DFT results

## SrLa2TaAs5 (P21/m, #11)
r²SCAN results
net magnetic moment μ: 0.00 μ_B/atom